At the ωB97M-V/SMD//B3LYP-D4 level, the aqueous Si(OH)F2-OSiH3 + HF reaction (Si–O cleavage, SiO2 cluster model) (associative path, 1 extra explicit water, 1 M etchant) (remark: this method missed its lab check) shows a ΔG(separated reactants → adduct IM3) at 25 °C of 25.9 kJ/mol and a ΔGPC relative to isolated reactants (T = 25 °C) of 21.0 kJ/mol.